DFT results

Task: estimate the rev-vdW-DF2 result for the surface reaction Ru(cyclo[C(CH2)CHCHCHCH])_ads → Ru_ads + cyclo[C(CH2)CHCHCHCH]_ads on Ru(0001) (remark: this method missed its lab check; DFT didn't follow the whole path).
Answer: reaction barrier measured from the adsorbed reactant 0.46 eV

Task: estimate the optB88-vdW//rev-vdW-DF2 result for the reaction CCHC(O)CHC* → CCHCO* + CHC* on Rh(211) (remark: the same calculation in rev-vdW-DF2 missed its lab check).
Answer: reaction barrier measured from the adsorbed reactant 0.62 eV

Q: What does RPBE//rev-vdW-DF2 give for the reaction PhEt* → cyclo[C(CHCH3)CHCHCHCHCH]* + H* on Mo(111) (PhEt: ethylbenzene)?
A: The reaction barrier measured from the adsorbed reactant is 0.33 eV and the energy of the activated complex relative to the reactant in the gas phase is 0.25 eV.